Computed values

Calculations on silicon-site arsenic neighboring silicon-site tin in alpha-quartz SiO2 (charge +1, atom: Sn with 4 O at 1.89 to 2.00 Å, part of the defect) with PBEsol ΔSCF on r2SCAN geometries (remark: such values missed their lab check, which had only other elements) yield a Sn 3d core-level shift with respect to Sn_Si in the 0 charge state of 1.11 eV.
Calculations on Al on Hf's site next to Sn on Hf's site in monoclinic HfO2 (P21/c) (charge -1, atom: Sn with 7 O at 2.04 to 2.60 Å, part of the defect) with r2SCAN ΔSCF (remark: such values missed their lab check, which had only other elements) yield a Sn 3d core-level shift with respect to Sn_Hf in the 0 charge state of -0.11 eV, an initial-state contribution to the Sn 3d core-level shift relative to substitutional Sn on the Hf site in charge state 0 of -0.09 eV and a final-state contribution to the Sn 3d core-level shift relative to Sn on the Hf site in charge state 0 of -0.02 eV.